Simulation summary

compound  space group  theory  a-axis lattice constant [Å]  c-axis lattice parameter [Å]  measured
wurtzite MgSe  P63mc  r2SCAN  4.223  6.813  a = 4.145, c = 6.723 Å (hexagonal)